{"compound": "hexagonal Te₂Se", "space_group": "P6₃mc, hexagonal", "system": "uniaxial strain ∥ [11̄00]: +3%", "method": "PET-OMat-S+D3(BJ) (machine-learned potential)", "V/N [A^3/atom]": 29.3}
{"compound": "hexagonal ordered Si₀.₅Sn₀.₅", "space_group": "P6₃mc, hexagonal", "system": "-1% biaxial strain parallel to (0001)", "method": "LDA", "V/N [A^3/atom]": 26.3}